Calculated properties

| formula | space group | case | theory | remark | axial nickel-61 hyperfine coupling constant b (convention A∥ = a + 2b) [MHz] |
|---|---|---|---|---|---|
| BN | F-43m | Ni on B's site, charge +1, spin 1, about Cs symmetry, nucleus: Ni with 4 N at 1.77 Å, part of the defect and with the most spin | PBEsol on HSE06 geometries | transition-metal guests' couplings missed their lab check; the orbital term is left out, and may be large | 26.5 |
| sinoite (disilicon dinitride oxide) | - | nickel atom occupying a silicon lattice site (Ni$_{Si}$), charge +1, spin 5/2, about C1 symmetry, nucleus: Ni with 1 O at 1.75 Å and 3 N at 1.85 to 1.89 Å, part of the defect and with the most spin | PBEsol on HSE06 geometries | transition-metal guests' couplings missed their lab check; the orbital term is left out, and may be large | -3.86 |
| wurtzite AlN | P63mc | Ni on Al's site, charge 0, spin 3/2, about C3v symmetry, nucleus: Ni with 4 N at 1.93 to 1.95 Å, part of the defect and with the most spin | DD-PBE0 on HSE06 geometries | transition-metal guests' couplings missed their lab check; the orbital term is left out, and may be large | 2.47 |